DFT results

| crystal | symmetry | case | functional | remark | result | experiment |
|---|---|---|---|---|---|---|
| SnZn3O4 | Cm | - | PBEsol | doubtful | hole conductivity effective mass (directional harmonic mean) 1.506 m_0 | - |
| Sc2Al3BN6 | Cm | - | LDA | - | hole conductivity effective mass (directional harmonic mean) 3.625 m_0 | - |
| Pb2ZrSnO6 | I4/m | - | PBE | - | hole conductivity effective mass (directional harmonic mean) 0.884 m_0 | - |
| GaB3P4 | P-43m | - | rSCAN | - | hole conductivity effective mass (directional harmonic mean) 0.241 m_0 | - |
| alpha-Si3N4 | P31c | - | RPBE | - | hole conductivity effective mass (directional harmonic mean) 1.425 m_0 | - |
| Zn4SiGe3N8 | P1 | uniaxial [010] strain of +2.4%, laterally clamped | PBE | - | hole conductivity effective mass (directional harmonic mean) 1.262 m_0; strain-induced change in total energy 4.876 meV/atom; σ (uniaxial, tension positive) 5.337 GPa | - |
| Sn9Si3O16 | C222 | +1.5% biaxial strain in the (001) plane | PBEsol | doubtful | hole conductivity effective mass (directional harmonic mean) 1.839 m_0 | - |
| CdSiN2 | Cm | in the unit cell of MnSiN2 | PBEsol | - | hole conductivity effective mass (directional harmonic mean) 0.210 m_0 | - |
| ordered Ge0.2Si0.8C | I-4m2 | +1.2% uniaxial deformation along [110] | PBEsol | doubtful | hole conductivity effective mass (directional harmonic mean) 0.461 m_0 | - |
| Ba2CoSe2O6Cl2 | Pnnm | -0.5% uniaxial strain along [010] | PBEsol | doubtful | hole conductivity effective mass (directional harmonic mean) 6.569 m_0 | - |
| TiSiC2 | P6_3mc | - | r2SCAN | - | hole conductivity effective mass (directional harmonic mean) 1.835 m_0 | - |
| antifluorite Li2Te | Fm-3m | - | vdW-DF-C09 | - | hole conductivity effective mass (directional harmonic mean) 0.485 m_0 | - |
| ordered Sn0.75Si0.25O2 | R-3 | +3% uniaxial deformation along [11-20] | mBJ | doubtful | hole conductivity effective mass (directional harmonic mean) 2.295 m_0 | - |
| HfSiO4 | P-42_1m | at p = 5 GPa | r2SCAN | - | hole conductivity effective mass (directional harmonic mean) 2.104 m_0 | - |
| TiSi3O8 | P-4m2 | +2% uniaxial deformation along [001] | PBEsol | doubtful | hole conductivity effective mass (directional harmonic mean) 1.542 m_0 | - |
| YLaO3 | P3m1 | - | r2SCAN | doubtful | hole conductivity effective mass (directional harmonic mean) 1.219 m_0 | - |
| chalcopyrite AlCuS2 | - | in the unit cell of CuGaS2 | PBE+D3(BJ) | - | hole conductivity effective mass (directional harmonic mean) 0.706 m_0 | unstrained AlCuS2 (I-42d): hole mass 1.1 m_e (single crystal, heavy holes, topmost valence band V1, from exciton translation mass 1.0-1.3, exciton reflectivity analysis) |
| CdSnMgO3 | Pmm2 | at 12 GPa | r2SCAN | - | hole conductivity effective mass (directional harmonic mean) 1.048 m_0 | - |
| Mg3Cd3SeTe5 | P3m1 | +4.5% shear strain between [11-20] and [1-100] | PBEsol+D3(BJ) | - | hole conductivity effective mass (directional harmonic mean) 0.276 m_0 | - |
| Ge3N4 | I-43d | -1.5% biaxial strain in the (111) plane | PBE | doubtful | hole conductivity effective mass (directional harmonic mean) 1.473 m_0 | - |
| HfLi8O6 | R-3 | - | PBE | - | hole conductivity effective mass (directional harmonic mean) 1.250 m_0 | - |
| GeSi5 | Pmma | - | PBE | - | hole conductivity effective mass (directional harmonic mean) 0.195 m_0 | - |
| B3AlN2P2 | P3m1 | - | PBE | - | hole conductivity effective mass (directional harmonic mean) 0.385 m_0 | - |
| tetragonal TiBaO3 | P4mm | +1% uniaxial deformation along [100] | PBE | doubtful | hole conductivity effective mass (directional harmonic mean) 1.268 m_0 | - |
| ordered ZnS0.8Se0.2 | R3m | at p = 12 GPa | PBE+D4 | - | hole conductivity effective mass (directional harmonic mean) 0.405 m_0 | - |
| Hf4Sr2PbBaO12 | I4/mmm | -0.5% equibiaxial strain in (001) | PBE | doubtful | hole conductivity effective mass (directional harmonic mean) 1.649 m_0 | - |
| ordered Ga0.125Al0.875P | Pm | -1% uniaxial deformation along [010] | LAK | - | hole conductivity effective mass (directional harmonic mean) 0.482 m_0 | - |
| Ti2BaO5 | C2 | -3.6% equibiaxial strain in (100) | r2SCAN | - | hole conductivity effective mass (directional harmonic mean) 2.112 m_0 | - |
| Zr2HfBa3O9 | Cmmm | - | PBEsol | doubtful | hole conductivity effective mass (directional harmonic mean) 1.160 m_0 | - |
| PbSi4C7 | P-6 | +0.75% uniaxial deformation along [1-100] | PBE+D3(BJ) | doubtful: the gap is so narrow that the bands may be inverted | hole conductivity effective mass (directional harmonic mean) 0.103 m_0 | - |
| GeSSe | Pc | - | LDA | - | hole conductivity effective mass (directional harmonic mean) 0.498 m_0 | - |
| ordered Sc0.5Al0.5N | Cm | (010) plane strained biaxially by -1.5%, remaining dimensions unchanged | r2SCAN | - | hole conductivity effective mass (directional harmonic mean) 2.626 m_0 | - |